DFT results

Task: estimate the PET-OMAD-S (machine-learned potential) result for VMo3Ru12 (Imm2).
Answer: cell volume per atom 14 Å³ per atom